DFT results

NbW2C2N (Amm2, #38) | GGA-PBEsol | electrical resistivity at 300 K: 17.8 uOhm cm